Simulation summary

Within DFT-HSE06, the (010) facet of Cu7 Pt3 (space group C2/m) (7.5 Å thick film) (remark: doubtful: it includes the strain energy of another functional's geometry) is found to have a surface energy of 1.65 J/m2.
Within DFT-HSE06, the (110) surface of Ti3FeIr2 (space group P4/mmm) (4.1 Å film) is found to have a density of states within about 0.2 eV of the Fermi level of 0.573 states/eV per atom, a spin polarisation near the Fermi level of 1.88 % and a largest spin moment on one atom of 3.072 μB.
Within DFT-PBEsol, Be1 S1 Se3 Zn3 (space group R3m) is found to have a mean electronic relative permittivity of 6.739 and a long-wavelength refractive index (mean over directions) of 2.596.
Within DFT-PBEsol, Au substituting for Cr in Cu3Au-type CrPt3 (sublattice concentration 1/8) is found to have a lattice constant a of 3.873 Å, a mean distance from the doped site to its 12 nearest neighbours of 2.798 Å and a change in volume per atom of 0.856 %.
Hg substituting for Al in Al2 Au1 Zr1 (space group P4/mmm) (sublattice concentration 1/16) was studied in DFT-r2SCAN, where its density of states within about 0.4 eV of the Fermi level equals 0.389 states/eV per atom.
Within DFT-r2SCAN, Zr2Ni2Si3 (space group P21/m) is found to have a density of states within about 0.4 eV of the Fermi level of 0.432 states/eV per atom.
The (110) facet of Hf1 Nb1 Sn1 Ti1 (space group P4mm) (9.9 Å thick film) was studied in PET-OMat-S (machine-learned potential), where its surface energy equals 1.47 J/m2.
Within DFT-r2SCAN, the (100) facet of Ir1 Mg1 Zn2 (space group I-4m2) (5.6 Å thick film) is found to have a surface energy of 1.46 J/m2.
Within DFT-r2SCAN, the (001) facet of Nb1 Ni2 Rh1 (space group Pmmn) (9.2 Å thick film) is found to have a work function of 4.57 eV.
Within DFT-HSE06, the (001) facet of Al1 B1 Ta1 (space group Cmcm) (7.7 Å thick film) (remark: doubtful: it includes the strain energy of another functional's geometry) is found to have a surface energy of 2.63 J/m2.
Within N12, a neutral Sc monovacancy (site 2 of 2) in Ga2 In3 N8 Sc3 (space group P2/m) (supercell of 32 atoms) (remark: doubtful) is found to have a computed widest gap near the Fermi level of 1.009 eV.
The (11-20) facet of Li2 N2 U1 (space group P-3m1) (6.9 Å thick film) was studied in DFT-r2SCAN, where its work function equals 2.45 eV.
Co1 Ga1 Os3 (space group Cm) was studied in MACE-MPA-0 (machine-learned potential), where its transverse speed of sound in a polycrystal equals 2.298 km/s and its elastic Debye temperature equals 322.7 K.
Within DFT-PBEsol, the (110) facet of Cd4 Mg1 O5 (space group I4/mmm) (6.9 Å thick film) is found to have a surface energy of 0.65 J/m2.
The (010) facet of Cu2 Mg1 O3 (space group Pmmn) (18.7 Å thick film) was studied in DFT-r2SCAN, where its density of states within about 0.2 eV of the Fermi level equals 0.441 states/eV per atom.
Within DFT-HSE06, the (111) facet of B1 Co6 Sn2 (space group Fm-3m) (4.3 Å thick film) is found to have a net moment of 1.24 μB/atom.
The (100) facet of As1 Nb1 O1 Y1 (space group P4/nmm) (5.9 Å thick film) was studied in SevenNet-0 (machine-learned potential), where its surface energy equals 1.11 J/m2.
The (010) surface of FeNb2O6 (space group C2/m) (5.6 Å film) was studied in DFT-PBEsol, where its electron affinity equals 3.63 eV.
A neutral Ga monovacancy (site 3 of 3) in As5 Ga6 P1 (space group P31m) (supercell of 36 atoms) was studied in DFT-r2SCAN (remark: doubtful), where its net spin moment of the cell equals 0.250 μB and its largest spin moment on one atom equals 0.051 μB.
Within PET-OMat-S (machine-learned potential), Ti4VIr3 (space group I4/mmm) is found to have an energy of formation of -0.76 eV/atom.
The (101) surface of Fe2PtAl3 (space group P4/mmm) (11.0 Å film) was studied in MACE-MPA-0 (machine-learned potential), where its surface energy equals 1.97 J/m2.
Within PET-OMAD-S (machine-learned potential), Hg substituting for Al in chalcopyrite CuAlSe2 (space group I-42d) (1 in 8) is found to have a substitution energy of 1.72 eV.
Vanadium substituting for Ta in Ni3 Ta2 Zn1 (space group P6_3/mmc) (sublattice concentration 1/12) was studied in DFT-HSE06 (remark: doubtful), where its substitution energy equals -2.76 eV.
C substituting for O (site 4 of 4) in monoclinic LaTaO4 (sublattice concentration 1/16) was studied in DFT-PBEsol, where its substitution energy equals 8.67 eV.